1. rhombohedral ordered Mg₀.₅Zn₀.₅O(112̄0) surface (space group R3m), 9.8 Å film: PBE0@PBE ionisation energy 7.44 eV
2. monoclinic ordered Sn₀.₅Si₃.₅GeC₃ (space group Pm), phosphorus-for-silicon substitution (site 4 of 7), 1 in 14: PBEsol density of states N(E) averaged over approximately EF ± 0.4 eV 0.133 states/eV per atom
3. trigonal ordered WSe₀.₂₅Te₁.₇₅ (space group P3m1), neutral missing tungsten atom (site 4 of 4), 36-atom cell: PBE (remark: doubtful) M_tot per cell 0.339 μ_B, maximum spin magnetic moment on a single atom 0.096 μ_B
4. CaMgTe2 (space group P3m1), (11-20) surface, 9.5 Å film: HSE06 theoretical E_gap 3.33 eV